DFT results

* H interstitial in amorphous In-Ga-Zn-O (In:Ga:Zn = 3:1:1), 168-atom supercell, sample 5, E_F at the CBM, referenced to ½H2: HSE06 (relaxed in HSE06) (remark: a learned potential made the glass; the activation energy is too high, to judge by measurements) lowest formation energy plus long-range migration barrier (charge +1) 0.20 eV
* H interstitial in an amorphous In-Zn mixed oxide (In:Zn = 1:2 by moles of metal), average over samples, Fermi energy at the conduction band bottom, with respect to ½H2: HISS (remark: a learned potential made the glass; the activation energy is too high, to judge by measurements) lowest formation energy plus long-range migration barrier (charge +1) 0.38 eV